Calculations on Ru(C2H5) adsorbed on Ru(10-11) with optB88-vdW//rev-vdW-DF2 (remark: the same calculation in rev-vdW-DF2 missed its lab check) yield a formation energy referenced to solid Ru and gas-phase CH4 and H2 of 1.20 eV.